Q: What does DFT-HSE06 give for CaPuO4 in R-3m?
A: The largest spin moment on one atom is 2.369 μB.